formula  symmetry  case  method  remark  result
melt-quenched amorphous InGaZnO4 (quench rate 3 K/ps)  -  Ga atom (bonded to 4 O; 3.20 Å from the defect) at an O vacancy holding one H (charge +1; as H on metal; the missing O was bonded to 1 Ga and 3 Zn; nearest metals Ga at 1.8 Å, Zn at 1.9 Å, Zn at 2.9 Å, Zn at 3.1 Å and Ga at 3.3 Å)  LAK on r2SCAN geometries  such values missed their lab check; a learned potential made the glass; includes a lasting rearrangement of the glass  ⁷¹Ga quadrupolar coupling constant C_Q 30.2 MHz
amorphous mixed oxide of indium, gallium and zinc in the atomic proportions 2:2:1  -  Ga atom (bonded to 4 O at 1.81 to 1.88 Å), pristine structure from quench run 1  r2SCAN with semicore states  such values missed their lab check; a learned potential made the glass; the sign means little, as η is near 1  ⁷¹Ga quadrupolar coupling constant C_Q 9.3 MHz
bare W(110)  -  reaction Hf(OtBu)4 → Hf(OtBu)3* + OtBu* (Hf(OtBu)4 = tetrakis(tert-butoxo)hafnium) at a full inhibitor layer of 3-hexyne (bound by hexyne → C6H9* + ½ H2; 3.4 per nm²), 1.48 nm² cell, gas at 10 Pa  transition-state theory on r2SCAN+rVV10  not checked against measurements; a surface atom is drawn up, over an unknown barrier; from a constrained structure, not a true saddle; with estimated vibrations  base-10 logarithm of the Arrhenius A factor for reaction from the adsorbed precursor state in s⁻¹ at 250 °C 9.8; lg(k/s⁻¹) for the reaction starting from the adsorbed state, 250 °C -42.8
alpha-quartz SiO2  P3221  interstitial Ir, net spin 1 μB at charge +2 and 2 μB at charge +1, in a metastable form at charge +1  DD-r2SCAN  a lower electronic state was found; such barriers missed their lab check, and real ones can be far lower  hole capture barrier E_b (classical, CCD, initial charge state q = +1) 2.42 eV; Marcus barrier for valence-band hole capture by the +1 charge state 0.72 eV
S substituting for Ni at the metastable form of the coincidence interface of Si-terminated NiSi2(111) with O-terminated α-quartz SiO2(0001)  -  0.88 nm² of interface per solute atom, surface cell ratio 7:4, relative rotation 19.1°, residual SiO2 strain 2.4% / 2.4%  PBEsol  the same calculation in r2SCAN missed its lab check; an idealized interface, with no sites tried inside the SiO2; the partner has distorted; the clean interface may be only metastable; the fracture surfaces are metastable; the conductor would break within itself first; the bare oxygen-rich face may have a lower form  ΔW_sep per solute atom (Rice-Wang), solute on the NiSi2 fracture surface, negative for embrittlement -1.44 eV
reaction Al(CH3CH(CH2)CH3)2* → Al(CH3CH(CH2)CH3)* + CH3CH(CH2)CH3* on Al-terminated θ-CuAl2(001)  -  -  rev-vdW-DF2  -  d_TS(Al-C), breaking bond 2.84 Å; magnitude of the TS imaginary frequency with the slab atoms held fixed 23 cm^-1; Bader charge on the adsorbate in the transition state (net) -0.31 e; ZPE correction to the forward barrier 0.00 eV
WCl6 adsorption complex on OH-covered amorphous Al2O3, with 7.2 OH groups/nm²  -  not dissociated, surface concentration 0.90E14 cm-2  HSE06-D3//r2SCAN+rVV10  not checked against measurements; one small patch, and a learned potential made the glass; the surface is metastable, as it has a lower form; a bond of the surface opens  E_ads (negative for stable adsorption) -1.02 eV
bare Ru(0001) versus methylated amorphous SiO2 (a model of SiOCH), with 2.8 Si-CH3 and 1.4 OH per nm²  -  initial uptake of bis(ethylcyclopentadienyl)ruthenium after the inhibitor 1,2-ethanedithiol (100 Pa; a layer with a one-molecule gap in each cell wherever it stays), precursor at 10 Pa  transition-state theory on rev-vdW-DF2//r2SCAN+rVV10 (no better than guessing on published processes)  this method missed its lab check on sticking probabilities; first steps on ideal surfaces, not a film's selectivity; one patch of a glass that a learned potential made; the limits are for a further step that takes 1 s or no time; the slab may have a lower form; this approach missed its lab check on selectivity; uptake on Ru(0001) may be too high; uptake on SiOCH may be too high  lower limit of log_10[R_uptake(Ru(0001))/R_uptake(SiOCH)] at 150 °C 19.1; upper end of the range of log10(rate on Ru(0001) / rate on SiOCH) for uptake at 150 °C 22.0
diamond-cubic Ge  -  substitutional nitrogen atom, spin state with total moment 1 μB for defect charge 0 and 0 μB for defect charge -1, metastable form of the defect at charge 0  DD-r2SCAN  -  mass-weighted displacement ΔQ between charge states 0 and -1 3.47 amu^½ Å; maximum ionic displacement between the 0 and -1 charge states 0.42 Å
gaseous IrMeCl3  -  name: trichloro(methyl)iridium  PBE0-D3(BJ)//ωB97X-D3(BJ)  not checked against measurements; a ground state's spin is unsure  adiabatic electron affinity (EA_a) 3.21 eV; VDE (anion) 3.44 eV
W-for-N substitution in a suspended h-BN monolayer  -  -  HSE06  such values missed their lab check  charge-state transition level (+1/0) referenced to the VBM 0.78 eV; absolute (+1/0) transition level (vacuum level = 0) -5.78 eV; charge-state transition level (0/−1) referenced to the VBM 4.04 eV; absolute (0/-1) transition level (vacuum level = 0) -2.53 eV
the gas-phase dissociation MoBr4⁺ → MoBr3 + Br⁺  -  -  ωB97M-V//ωB97X-D3(BJ)  not checked against measurements  ΔE of dissociation at 0 K 5.72 eV
iron–lanthanum neutral-atom pair in isolation  -  lowest state identified, atoms colliding head-on, vs. initial relative kinetic energy  scalar-relativistic CCSD(T)  not checked against measurements; less sure, as one determinant describes the pair poorly  distance of closest approach at 1 eV 1.717 Å; distance of closest approach at 3 eV 1.612 Å; distance of closest approach at 10 eV 1.467 Å
2H-AlN  -  carbon-on-nitrogen substitution next to a boron-on-aluminum substitution, lowest-energy configuration for each charge state  HSE06  not checked against measurements  defect relaxation volume for q = 0 -6.5 Å³; formation energy sensitivity to equibiaxial tensile strain in the (001) plane for the defect with charge 0, ∂E_form/∂ε 83 meV/%; dE_f/dε for uniaxial stress ∥ [100] (ε > 0 in tension, q = 0, min. over orientations) 24 meV/%; strain derivative of the defect formation energy for uniaxial stress along [100] (tensile strain positive), charge state 0, maximum over defect orientations 35 meV/%
gas-phase dissociative ionization e⁻ + Ir(NMe2)2 → Ir(NMe2)⁺ + NMe2 + 2 e⁻  -  -  B2GP-PLYP-D3(BJ)//ωB97X-D3(BJ)  not checked against measurements; a ground state's spin is unsure  thermochemical reaction threshold ΔE(0 K) 10.69 eV
H3O⁺-promoted hydrolysis of the Si–N bond of the Si3N4 model cluster Si(OH)3-NH2 in water  -  no further explicit waters, etchant at 1 mol/L, associative path  r2SCAN-D4/SMD//B3LYP-D4  this method missed its lab check; the change with temperature is unreliable; with so few waters the separated reactants lie too high, so the etchant seems too reactive; ωB97M-V's Si-N barriers are far below those from measured etch rates  log10 of the per-bond transition state theory rate in s⁻¹ at 80 °C in 1 M etchant 2.0; log10 of the per-bond transition state theory rate in s⁻¹ at 160 °C in 1 M etchant 4.1